1. AgNaZn3O4 (space group Cm): LDA density of states within about 0.2 eV of the Fermi energy 0.065 states/eV per atom
2. delta-tungsten mononitride (space group #187): HSE03 calculated band-gap energy 0.00 eV
3. C9H7As3 (space group P-1): rVV10 frequency of the lowest Γ-point optical mode (negative values denote imaginary frequencies) 24.22 cm-1
4. monoclinic Sr2HfH8 (space group #12): HSE06 density of states within about 0.4 eV of the Fermi energy 0.037 states/eV per atom